DFT results

Task: estimate the DFT (PBEsol) result for Si at the Σ9 (111)/(-1-15)[1-10] asymmetric tilt grain boundary in fcc Cu (one solute atom per 1.00 nm²) (remark: the same calculation in r2SCAN missed its lab check).
Answer: minimum segregation energy over all sites, relative to a substitutional site in bulk Cu (negative if bound) -0.21 eV